Simulation summary

Task: estimate the PBE+D3(BJ) result for Ge3SiO8 (P2/m) (+0.8% biaxial strain in the (010) plane).
Answer: m_e* 0.28 m_0

Task: estimate the DFT-r2SCAN result for NbSe2 (I41/amd).
Answer: near-Fermi-level density of states (DOS, window half-width ≈ 0.2 eV) 0.396 states/eV per atom

Task: estimate the MACE-MPA-0 (machine-learned potential) result for Cs2LiGaCl6 (No. 166).
Answer: V/N 28.1 Å³/atom

Task: estimate the DFT-PBEsol result for YSc2Al2N5 (No. 166).
Answer: bulk modulus B_0 214 GPa

Q: What does MACE-MPA-0+D3(BJ) (machine-learned potential) give for CaMg2PBi (No. 156) (remark: without LO-TO splitting)?
A: The highest optical phonon frequency at Γ is 304 cm⁻¹.

Task: estimate the DFT-PBEsol result for AlIn2GaO6 (No. 146) (-3% biaxial strain in the (0001) plane).
Answer: ΔE vs. the undeformed cell 25.60 meV per atom and average in-plane normal stress (+ tensile, − compressive) -12.62 GPa

Q: What does DFT-PBE give for TiNbCuRuAl4 (No. 115) (-1.5% uniaxial strain along [100])?
A: The length of lattice vector c is 16.23 Å, the calculated density is 5.651 g/cm³, the mean NN distance is 2.719 Å, the minimum distance from Nb to its nearest neighbors is 2.737 Å, the maximum distance from Nb to its first-shell neighbors is 2.882 Å and the mean transverse normal strain is 0.603 %.

Task: estimate the SevenNet-0+D3(BJ) (machine-learned potential) result for spinel CoGa2O4 (-1% uniaxial strain along [110]).
Answer: ΔE vs. the undeformed cell 0.500 meV per atom and uniaxial stress (tension positive) -1.517 GPa

Task: estimate the DFT-PBEsol result for Al2InGaO6 (No. 146) (+1.6% uniaxial strain along [11-20], other dimensions held).
Answer: m_e* 0.30 m_0

Q: What does EAM (force field) give for B2 NiAl (-2.4% uniaxial strain along [001])?
A: The softest optical mode frequency at q = 0 (negative if unstable) is 322.7 cm⁻¹.

Task: estimate the PBE+D3(BJ) result for MgSnP2 (No. 160).
Answer: formation energy -0.23 eV/atom

Q: What does DFT-PBE give for SnGeSiN4 (No. 6) (remark: doubtful)?
A: The formation energy is -0.19 eV/atom.

Task: estimate the DFT (LDA) result for HgBe3S2Se2 (No. 25) (remark: doubtful).
Answer: hole conductivity effective mass (directional harmonic mean) 0.630 m_0

Q: What does rev-vdW-DF2 give for AlBN2 (P3m1)?
A: The theoretical band-gap energy is 1.97 eV.

Q: What does DFT-PBEsol give for LaCuSTe (No. 14)?
A: The m_e* is 0.26 m_0.

Task: estimate the HSE06@PBE result for InGaO3 (No. 161) (+1.5% biaxial strain in the (11-20) plane).
Answer: theoretical min. direct gap 2.826 eV
In the lab, unstrained InGaO3 (β-Ga2O3 type, C2/m) shows a band gap of 3.3 eV (approximate).